First-principles data

We ran PBE0-D4//rev-vdW-DF2 on solid Pd(C8H8F6NO2)2 (C8H8F6NO2 has SMILES COCCN=C(C=C([O-])C(F)(F)F)C(F)(F)F) (molecular crystal, space group P-1, 2 formula units per primitive cell, an ordered model of a disordered crystal) (remark: the same calculation in rev-vdW-DF2 missed its lab check on differences between like compounds) and found that its sublimation energy excluding zero-point and thermal contributions is 117.4 kJ/mol, its subl. enthalpy (298 K, ΔE_static − 2RT approximation) is 112.5 kJ/mol and its change in D4 dispersion energy on sublimation (static, gas minus crystal) is 138.0 kJ/mol.
When solid W(C4H6)(CO)4 (C4H6 has SMILES C=CC=C) (molecular crystal, space group P-1, 2 formula units per primitive cell, hypothetical packing copied from the Cr analogue) is calculated with r2SCAN-D4//rev-vdW-DF2 (remark: the same calculation in rev-vdW-DF2 missed its lab check on differences between like compounds), the sublimation energy excluding zero-point and thermal contributions is 84.5 kJ/mol, the enthalpy of sublimation at 298 K is 79.0 kJ/mol and the change in D4 dispersion energy on sublimation (static, gas minus crystal) is 46.3 kJ/mol.
When solid Mo(C5Me5)(CH2SiMe3)O2 (CH2SiMe3 has SMILES C[Si](C)(C)[CH2-]) (molecular crystal, space group Pnma, 4 formula units per primitive cell, hypothetical packing copied from the W analogue) is calculated with PBE0-D4//rev-vdW-DF2 (remark: the same calculation in rev-vdW-DF2 missed its lab check on differences between like compounds), the sublimation energy excluding zero-point and thermal contributions is 111.2 kJ/mol, the subl. enthalpy (298 K, ΔE_static − 2RT approximation) is 106.2 kJ/mol and the change in D4 dispersion energy on sublimation (static, gas minus crystal) is 116.3 kJ/mol.
We ran r2SCAN+rVV10//rev-vdW-DF2 on solid Mo2(C8H18N2)3 (C8H18N2 has SMILES CC(C)[N-]CC[N-]C(C)C) (molecular crystal, space group C2/c, 2 formula units per primitive cell) (remark: the same calculation in rev-vdW-DF2 missed its lab check on differences between like compounds) and found that its sublimation energy excluding zero-point and thermal contributions is 152.6 kJ/mol and its subl. enthalpy (298 K, ΔE_static − 2RT approximation) is 147.6 kJ/mol.
We ran r2SCAN+rVV10//rev-vdW-DF2 on the crystal-to-vapor transition 1/2 Mo2(O2CCF3)4 → MoC4F6O4 (molecular crystal, space group P-1, 1 formula unit per primitive cell) (remark: the same calculation in rev-vdW-DF2 missed its lab check on differences between like compounds) and found that its sublimation energy excluding zero-point and thermal contributions is 372.0 kJ/mol and its enthalpy of sublimation at 298 K is 364.1 kJ/mol.
We ran PBE0-D4//rev-vdW-DF2 on solid Sn(S2CNEt2)2(Me)2 (molecular crystal, space group C2/c, 6 formula units per primitive cell) (remark: the same calculation in rev-vdW-DF2 missed its lab check on differences between like compounds) and found that its sublimation energy excluding zero-point and thermal contributions is 132.9 kJ/mol, its enthalpy of sublimation at 298 K is 129.3 kJ/mol and its change in D4 dispersion energy on sublimation (static, gas minus crystal) is 148.9 kJ/mol.
We ran r2SCAN+rVV10//rev-vdW-DF2 on solid Ta(iPr-famd)(NMe2)3(N3) (molecular crystal, space group P212121, 4 formula units per primitive cell) (remark: the same calculation in rev-vdW-DF2 missed its lab check on differences between like compounds) and found that its sublimation energy excluding zero-point and thermal contributions is 134.5 kJ/mol and its subl. enthalpy (298 K, ΔE_static − 2RT approximation) is 129.5 kJ/mol.
When the sublimation 2 ZrCl4(s) → Zr2Cl8(g) (chain structure, space group P2/c, 2 formula units per primitive cell) is calculated with r2SCAN-D4//rev-vdW-DF2 (remark: the same calculation in rev-vdW-DF2 missed its lab check on differences between like compounds), the sublimation energy excluding zero-point and thermal contributions is 146.6 kJ/mol and the enthalpy of sublimation at 298 K is 141.8 kJ/mol.